DFT results

SnHgAgCuSe2Te2 [No. 5] by LAK (remark: doubtful: it includes the strain energy of another functional's geometry) => formation energy referenced to the Fmm2 phases of Ag2HgSnSe2Te2 and Cu2HgSnSe2Te2 -2.298 meV atom⁻¹